First-principles data

oxygen vacancy in 1:3:6 amorphous In-Ga-Zn oxide (In:Ga:Zn cation ratio), 154-atom sample no. 8 | HISS + transition-state theory with r²SCAN prefactors (remark: a learned potential made the glass; not checked against measurements) | log10 of the defect diffusion coefficient in cm²/s at 100 °C, with the Fermi level at the CBM and trapping at charge 0: -24.7 | log10 of the defect diffusion coefficient in cm²/s at 200 °C, with the Fermi level at the CBM and trapping at charge 0: -19.7 | log10 of the defect diffusion coefficient in cm²/s at 300 °C, with the Fermi level at the CBM and trapping at charge 0: -16.5 | log10 of the defect diffusion coefficient in cm²/s at 400 °C, with the Fermi level at the CBM and trapping at charge 0: -14.2
InSb (F-43m) at a substitutional Ge doping level of 9.0×10²⁰ cm⁻³ (In-site dopant fraction x = 6.25%), periodic array of neutral dopants, at the undoped r2SCAN+rVV10 lattice, no spin-orbit coupling | r²SCAN (remark: the same calculation in HSE06 missed its lab check) | computed electron-induced band gap change in the pristine host (jellium model, equal carrier density): -0.004 eV
glassy SiO_x at x = 1.75 (Si40O70 structural model), reaction Si-O + HBr → Si-Br + H-O of one molecule with one Si-O bond, at one 1.63 Å bond picked for a low transition state, with the attacked Si bonded to 3 O and 1 Si, and the leaving O to 2 Si at an angle of 129° to the bond | r²SCAN+rVV10 (remark: the glass is a bond-switching model; the highest of 2 saddles; rough, as the saddle's unstable mode wasn't resolved) | zero-point energy correction to the transition-state energy relative to the free gas and the empty glass: 0.15 eV
fluorinated monoclinic HfO2(001) with 7.6 bridging F per nm², recoil ejection of HfF from the surface, kick along the outward normal to the group HfF as a whole with ligands that it shared with its neighbours, which has 4 Hf-O, 1 Hf-F and 1 F-Hf bonds to the surface and whose Hf lies 1.13 Å below the highest atom, 1.06 nm² cell at 0 K, one trajectory after a recoil of 14.26 eV, the departing fragment being the kicked atoms with any ligands that hung on them, less any that have broken away | r²SCAN molecular dynamics (remark: may be off, as the trajectory didn't conserve energy well) | perpendicular kinetic energy of the ejecting fragment, t = 184.87 fs: 1.05 eV | perpendicular kinetic energy of the ejecting fragment, t = 247.78 fs: 0.56 eV
amorphous In-Ga oxide (In:Ga = 1:2), O atom (bonded to 1 In and 2 Ga; to 2 In and 1 Ga without the defect; 1.51 Å from the defect) at an O vacancy holding one H (charge -1; as H on metal; the missing O was bonded to 3 Ga; nearest metals Ga at 2.0 Å, Ga at 2.0 Å, Ga at 2.6 Å, In at 3.2 Å and Ga at 3.3 Å) | HSE06 on r²SCAN geometries (remark: such values missed their lab check; a learned potential made the glass; metals trap two of the electrons, and in HSE06 such forms are almost never as stable as charge +1) | NQCC C_Q for ¹⁷O: 5.11 MHz
Ca single atom + V_Se(top) in free-standing 1T-HfSe2 monolayer, where it lands from above | r²SCAN+rVV10 (remark: the spin state depends on the k-mesh) | Hirshfeld atomic spin moment, Ca: 0.02 μ_B | total spin magnetic moment: 2 μ_B
the reaction N2H4* + F* → NH2NH* + HF* on Ir(100) | harmonic transition-state theory on optB88-vdW//rev-vdW-DF2 (remark: the same calculation in rev-vdW-DF2 missed its lab check on barriers) | log10 kb (s⁻¹ per site, unit coverages) at 300 °C: 10.7
hydroxylated α-cristobalite SiO2(101) (single silanols, 4.9 OH/nm²), band of the torsion of OH bonded to Hf (one mode per cell) at the reacting site after the step Hf-O-H* + AlMe3 → Hf-O-AlMe2* + CH4 (earlier: HfCl4 binds at O-H and loses Cl as HCl, then H2O replaces the grafted group's Cl with OH, releasing HCl (three times)), 1.6 nm² cell | r²SCAN+rVV10 (remark: not checked against measurements; the product may have lower forms; less sure, as it couples to atoms that were held) | integrated IR absorption intensity per cell, polarised along the surface normal: 23 km/mol
Pca2_1 ZrO2 (001) slab in vacuum (6 cation layers), polar axis c, with 1 HF taken up on each face per 27 Å² cell, faces named by its polarization as cut | r²SCAN on r²SCAN+rVV10 geometries (remark: not checked against measurements; the film left that phase as it relaxed, and what it became depends on the search; rough, as the bare film leaves this phase) | ΔE per adsorbed HF with respect to the clean film (negative when adsorption is favored): -2.339 eV
cassiterite (tin dioxide), platinum atom occupying a tin lattice site (PtSn), net spin 1 μB at charge +1 and 0 μB at charge 0 | DD-r²SCAN (remark: such values missed their lab check) | vertical optical emission energy, conduction band to defect, charge +1 before capture: 1.96 eV | vertical electron photoionization energy of the defect in charge state 0: 3.46 eV | vertical photoluminescence energy for hole capture at charge 0: 0.52 eV | vertical optical ionization energy, hole to the valence band, initial charge state +1: 2.02 eV
TaN (P-6m2), Ir migration by the vacancy mechanism, on Ta's site, paired with a vacancy of Ta | r²SCAN (remark: this method missed its lab check; may not be converged with the cell's size) | Ea for diffusion at constant cv: 2.05 eV
gaseous MoF5(NiPr2), name: (diisopropylamido)pentafluoromolybdenum | B2GP-PLYP-D3(BJ)//ωB97X-D3(BJ) (remark: not checked against measurements) | ionization energy without geometry relaxation: 10.07 eV | EA_v: 2.69 eV | adiabatic electron affinity: 3.14 eV
gallium arsenide (GaAs), chlorine atom occupying an arsenic lattice site (ClAs), net spin 0 μB at charge +2 and 1 μB at charge +1 | HISS (remark: one charge is never the lowest (negative U)) | mass-weighted lattice relaxation ΔQ between the +2 and +1 charge states: 4.49 amu^½ Å | max. atomic displacement, +2/+1: 0.58 Å
short-circuited Ir(001)/PbZr0.5Ti0.5O3(001)/Ir(001) capacitor with a tetragonal P4mm film, 17 cation planes thick, ending in (Zr,Ti)O2, ordered alloy, fcc Ir strained to fit the film, abrupt single-domain model | PBEsol with a finer k-mesh on r²SCAN+rVV10 geometries (remark: the same calculation in HSE06 missed its lab check; carriers spilled into the film in r2SCAN+rVV10, so barriers and fields reflect a pinned band edge, not the interface) | electron injection barrier at the electrode from which the polarization points away: 0.96 eV | n-type SBH (polarization into the interface): -0.10 eV | hole Schottky barrier height with polarization pointing away from the interface: 1.46 eV | Schottky barrier for holes ΦBp (P toward the contact): 2.51 eV
Si(100)-p(2×2) (clean, buckled dimers), F atom (in FS; bonded to S) of reacted SF4 (split into FS (on Si) and 3 × F (on Si)), coverage 0.85 per nm² | HSE06 ΔSCF on r²SCAN+rVV10 geometries (remark: not checked against measurements; other products may be lower; less sure, as electrons probably drifted into a level that the hole pulls down) | F 1s binding energy shift with respect to the mean F bonded to S in the free SF4 molecule (4 atoms): -4.05 eV
SiH4* on I-precovered Mo(321), 6.3 I nm⁻², 1.11 nm² cell | optB88-vdW//rev-vdW-DF2 (remark: the same calculation in rev-vdW-DF2 missed its lab check on clean surfaces; an adsorbed state may be short-lived; it may split as it lands) | adsorbate binding energy (negative = attractive): -0.86 eV
β-gallium oxide (C2/m), beryllium atom occupying a gallium lattice site (BeGa), tetrahedral Ga site, charge +1 | r²SCAN | 4th shortest Be–O interatomic distance: 1.68 Å | k_stretch(Be–O) for the 4th nearest O: 4.3 eV/Å²
cubic ordered Mg0.25Zn0.75Se (P-43m), carbon atom occupying a zinc lattice site (CZn), an ordered alloy | r²SCAN | carbon Bader net charge at a total defect charge of +2: -0.39 e | carbon Bader net charge at a total defect charge of +1: -0.41 e | carbon Bader net charge at a total defect charge of 0: -0.13 e | carbon Bader net charge at a total defect charge of -1: -0.70 e | carbon Bader net charge at a total defect charge of -2: -1.02 e | carbon Bader net charge at a total defect charge of -3: -1.42 e
Ge–H bond cleavage in the germanium cluster model Ge(GeH3)3-H by NH2O⁻ in aqueous solution, 3 further explicit waters, etchant at 1 mol/L, an alternative to the lowest path found, associative path | ωB97M-V/C-PCM//B3LYP-D4 (remark: this method missed its lab check; the vibrations don't confirm a saddle; ωB97M-V's barriers for Ge and SiGe are far above those from measured etch rates) | Δ‡G at 25 °C (greatest increase from the reactants or any preceding local minimum): 120.2 kJ/mol
α-alumina, technetium atom occupying an aluminum lattice site (TcAl), charge +1, spin 3/2, about C3 symmetry, nucleus: O with 3 Al at 1.86 to 2.01 Å and 1 Tc at 1.96 Å, 1.96 Å from the atom with the most spin, mean of 3 alike | DD-PBE0 on HSE06 geometries (remark: the sign means little, as η is near 1) | nuclear quadrupole coupling constant of ¹⁷O: 2.72 MHz
gas-phase dissociation Ni(CO)2(NCMe) → Ni(CO)2 + MeCN, NCMe: acetonitrile | r²SCAN-D4//ωB97X-D3(BJ) (remark: not checked against measurements) | BDE at 0 K: 1.29 eV
reaction SiCl* + H* → HCl* + Si* on Ni-terminated δ-Ni2Si(100) (axes b < a < c) precovered with 15.3 Si per nm², 1.05 nm² cell | rev-vdW-DF2 (remark: this method missed its lab check on clean surfaces' barriers; the barrier may be too high, as the path starts above the reactants' lowest state; it binds differently on the clean surface) | change in apparent activation energy relative to the clean surface, both measured from the gas phase: 1.02 eV
cubic yttrium oxide, zirconium atom occupying an yttrium lattice site (ZrY), on the Y site with 6 O neighbours at a mean 2.28 Å, net spin 1 μB at charge 0 and 0 μB at charge -1, in a metastable form at charge 0 | HISS + one-dimensional multiphonon theory with HSE06 coupling (remark: such values missed their lab check badly, and real capture can be far faster) | direct multiphonon electron capture cross-section at 300 K, charge state 0: 1.2e-15 cm²
gas-phase dissociation Cu(hfac)2 → Cu(hfac) + hfac, hfac: hexafluoroacetylacetonato | B2GP-PLYP-D3(BJ)//ωB97X-D3(BJ) (remark: not checked against measurements) | BDE at 0 K: 2.84 eV